Computed values

## IrCu3 (R-3m, no. 166)
DFT-r2SCAN results
average volume per atom: 12 Å^3/atom

## In4AsP3 (I-42m, no. 121)
DFT-r2SCAN results
average volume per atom: 26 Å^3/atom